DFT results

## substrate-free HfO$_2$ film 2 cation layers thick, cut parallel to the (001) plane of the monoclinic P21/c crystal, 2 O replaced by 2 F apiece on each surface per 26 Å² cell
one-shot HSE06 on r2SCAN+rVV10 orbitals and geometries results
remark: this method missed its lab check; the k-mesh can miss a band edge
ionisation energy (from the bulk band edge, mean of both faces): 10.39 eV

## free-standing (101) slab of nonpolar orthorhombic (Pbcn) ZrO$_2$ with 3 cation layers, 5.0 x 5.6 x 5.2 Å reference cell for hkl, uncovered surfaces
HSE06 on r2SCAN+rVV10 geometries results
remark: not checked against measurements; the Pbcn crystal isn't quite a minimum; the film left that phase as it relaxed, and what it became depends on the search; the k-mesh can miss a band edge
ionisation energy (face with the higher vacuum level): 7.74 eV
ionisation energy (face with the lower vacuum level): 7.65 eV
electron affinity (face with the higher vacuum level): 2.33 eV
electron affinity (face with the lower vacuum level): 2.24 eV
calculated band gap (counting any surface states): 5.41 eV

## isolated slab with 4 metal-atom layers built from bulk antipolar Pbca Hf$_{0.5}$Zr$_{0.5}$O$_2$ in the (100) orientation, orientation given in the axes of a 10.0 × 5.2 × 5.1 Å cell, Hf planes alternating with Zr planes, both faces clean
HSE06 on r2SCAN+rVV10 geometries results
remark: not checked against measurements; the k-mesh can miss a band edge
ionisation energy (mean of both faces): 8.13 eV
electron affinity (mean of both faces): 2.88 eV
calculated band gap (counting any surface states): 5.25 eV

## a free-standing (110) film of 9 cation layers cut from cubic (fluorite, Fm-3m) CeO2, bare
r2SCAN+rVV10 results
remark: not checked against measurements; the k-mesh can miss a band edge
ionisation energy (mean of both faces): 5.09 eV
electron affinity (mean of both faces): 3.32 eV
calculated band gap (counting any surface states): 1.77 eV

## a free-standing (100) film of 8 cation layers cut from rock salt (Fm-3m) MgO, 2×2 cell, with 1 NH3 taken up on each face per 35 Å² cell
r2SCAN+rVV10 results
remark: not checked against measurements; sensitive to the arrangement of H; the k-mesh can miss a band edge
ionisation energy (mean of both faces): 3.97 eV
electron affinity (mean of both faces): 0.77 eV
calculated band gap (counting any surface states): 3.20 eV

## a free-standing (0001) film of 6 cation layers cut from hexagonal (P-3m1) La2O3, indexed on a 3.9 × 3.9 × 6.1 Å cell, bare
r2SCAN+rVV10 results
remark: the same calculation in HSE06 missed its lab check; the k-mesh can miss a band edge
ionisation energy (from the bulk band edge, mean of both faces): 5.66 eV

## unsupported 8-cation-layer slab model of the (01-12) surface of α-Al$_2$O$_3$ (corundum, R-3c), Miller indices referred to a 4.8 × 4.8 × 13.0 Å cell, NH substituted for O, 1 per 24 Å² surface cell on each side
r2SCAN+rVV10 results
remark: not checked against measurements; sensitive to the arrangement of H; the k-mesh can miss a band edge
ionisation energy (mean of both faces): 5.79 eV
electron affinity (mean of both faces): 1.56 eV
calculated band gap (counting any surface states): 4.22 eV

## unsupported w-GaN(10-10) film (P6_3mc, 3 cation layers), unpassivated
one-shot HSE06 on r2SCAN+rVV10 orbitals and geometries results
remark: not checked against measurements; the k-mesh can miss a band edge
ionisation energy (mean of both faces): 6.47 eV
electron affinity (mean of both faces): 3.67 eV
calculated band gap (counting any surface states): 2.80 eV